HSE06 ΔSCF on r2SCAN+rVV10 geometries run on hydroxylated monoclinic ZrO2(-111), with 4.5 bridging OH per nm², N atom (in C6H18N3Zr; bonded to 2 C and Zr) of the adsorbed product of the step O-H* + Zr(NMe2)4 → O-Zr(NMe2)3* + HNMe2, coverage 0.75 per nm² (remark: not checked against measurements; the product may have lower forms) finished: core-level shift (CLS) of N 1s relative to N with 2 C and one Zr as bonded neighbours in the isolated Zr(NMe2)4 molecule = -0.58 eV